According to DFT-r2SCAN, Fe6RhPd (space group Cmmm) has a λ at the reflectance dip of 440 nm and a R at the reflectance dip of 52 %.